Computed values

According to harmonic transition-state theory on optB88-vdW//rev-vdW-DF2, the step Si3H8* + Cl* → SiH3SiH2SiH2* + HCl* on Si-terminated TaSi2(10-12) at a pre-existing Cl coverage of 7.9 per nm² (surface cell area 1.53 nm²) (remark: the same calculation in rev-vdW-DF2 missed its lab check on clean surfaces' barriers; the surface itself rearranges; the layer rearranges into a lower form than its reference; an adsorbed state may be short-lived; it may split as it lands; the layer has a lower arrangement that the search missed; the barrier may be too high, as the path starts above the reactants' lowest state; the layer rearranges into a higher form than its reference, and a lower one may exist; may include a further rebuilding of the surface; may be too fast, as any rise to the separated fragments isn't counted) has a log10 of the forward rate constant in s⁻¹ at 200 °C, per site at unit coverages of -12.0, a log10 of the forward rate constant in s⁻¹ at 300 °C, per site at unit coverages of -7.9 and a log10 of the forward rate constant in s⁻¹ at 400 °C, per site at unit coverages of -5.0.

According to optB88-vdW//rev-vdW-DF2, PF* → F* + P* on Co/Si-terminated CoSi2(110) (remark: the same calculation in rev-vdW-DF2 missed its lab check) has an activation barrier relative to the adsorbed reactant of 0.30 eV.

At the GGA-PBEsol level, diffusion of interstitial Co in monoclinic ZrO2 (path: the lowest for long-range travel along one line, charge +2) (remark: a change of spin could lower the barrier; a rival form or path lies close; the supercell may bias an open shell's anisotropy; not checked against measurements) shows a rate of change of the diffusion barrier with equibiaxial tensile strain in the (001) plane of -97 meV/% and a change in migration barrier per unit tensile strain, uniaxial stress along [100] of 23 meV/%.

At the rev-vdW-DF2 level, an ordered monolayer of the carboxylic acid C5H10O2 (R-COOH → RCOO* + H*, R = butyl, H* on a surface anion) on bare tetragonal SrTiO3(001), SrO-ended (remark: not checked against measurements; a small difference, which magnifies errors) shows an incremental reaction energy per added molecule (3.30 → 4.95 nm⁻², negative if exothermic) of -1.7 eV.